compound  system  theory  result
reactant complex (RC) for the ligand-exchange reaction Ta(CH3)3Cl2 + GeH4 → TaH(CH3)2Cl2 + GeH3CH3 in the gas phase  singlet state  ωB97X-D3(BJ)  Ta-C distance (bond that the reaction breaks) 2.14 Å; Ta-C Mayer bond order (bond that the reaction breaks) 1.11; Ge-H distance (bond that the reaction breaks) 1.54 Å; Ge-H Mayer bond order (bond that the reaction breaks) 0.93; Ta-H distance (bond that the reaction forms) 3.26 Å; Ta-H Mayer bond order (bond that the reaction forms) 0.04
gas-phase ligand exchange TaCp(CO)4 + Al(CH3)3 → Ta(CH3)(CO)4 + Al(CH3)2Cp  -  ωB97X-D3(BJ)  Ta-C distance (reacting bond in the first reactant) 2.39 Å; Ta-C Mayer bond order (reacting bond in the first reactant) 1.89; Hirshfeld charge on the Ta in the first reactant 0.17 e; Al-C distance (reacting bond in the second reactant) 1.96 Å; Al-C Mayer bond order (reacting bond in the second reactant) 1.05; Hirshfeld charge on the Al in the second reactant 0.59 e